[hybrid DFT (HSE06)] ordered Ga0.875Al0.125As (space group F-43m, cubic), point defect Na_Ga, ordered alloy, 24g site, 4 As neighbours at a mean 2.46 Å: distance from the Na atom to its nearest neighbour, As (charge 0) = 2.69 Å, displacement of the Na atom from the lattice site (charge 0) = 0.51 Å, distance from the Na atom to its nearest neighbour, As (charge -1) = 2.65 Å, displacement of the Na atom from the lattice site (charge -1) = 0.44 Å, distance from the Na atom to its nearest neighbour, As (charge -2) = 2.59 Å, displacement of the Na atom from the lattice site (charge -2) = 0.06 Å